Calculated properties

vdW-DF-cx run on BiNa₂S₂ScSe₂ [P2/m], +0.5% biaxial strain in the (001) plane finished: calculated bandgap energy = 1.61 eV
PBEsol run on AcNaPb₂S₄ [F222] finished: volume per atom = 25.9 A^3/atom
vdW-DF2 run on BiMgSc [P4/nmm] finished: formation energy per atom = -0.35 eV/atom
PBEsol run on GaPd₅Zr [P4/mmm], -1% uniaxial strain along [001] finished: volume per atom = 15.7 A^3/atom